Computed values

monoclinic HfO2 [P21/c], yttrium–zirconium complex (Y_Hf–Zr_Hf), charge +1, spin 1, about C1 symmetry, nucleus: Hf with 7 O at 2.08 to 2.15 Å, 2.15 Å from the atom with the most spin / PBEsol on HSE06 geometries (remark: the isotropic part lacks core polarization) / ¹⁷⁷Hf Fermi contact hyperfine interaction: -15.1 MHz / axial part (A∥ − A_iso)/2 of the ¹⁷⁷Hf hyperfine tensor: -0.11 MHz